Simulation summary

Mo₇CrN₈ [No. 156] was studied in DFT (PBEsol), where its formation energy per atom equals -0.60 eV atom⁻¹.